DFT results

transition-state theory on rev-vdW-DF2//r2SCAN+rVV10 (no better than guessing on published processes) run on bare TiN(100) vs. amorphous SiO₂ (4.1 OH nm⁻²), initial uptake of (2,4-dimethylpentadienyl)(ethylcyclopentadienyl)ruthenium after the inhibitor butanal (100 Pa; a layer with a one-molecule gap in each cell wherever it stays), precursor at 10 Pa (remark: this method missed its lab check on sticking probabilities; first steps on ideal surfaces, not a film's selectivity; one patch of a glass that a learned potential made; the slab has a lower form; this approach missed its lab check on selectivity; uptake on SiO2 is rough; uptake on TiN(100) may be too low) finished: log10 of the uptake rate on TiN(100) over that on SiO2 (250 °C) = -41.2, log10 of the uptake rate on TiN(100) over that on SiO2 (350 °C) = -35.6